compound  symmetry  case  method  volume [Å³ per atom]
Nb₃Mn₅Co₃Zn  P3m1, #156  +0.75% uniaxial strain along [0001]  PBEsol  12.3
In6P4AsSb  P3m1  at 6 GPa  r²SCAN  25.5
Hf₃Si  Pmmn, #59  -  vdW-DF2  20.6
BaAgPO₄  P4̄2₁m, #113  -  PBEsol  18.0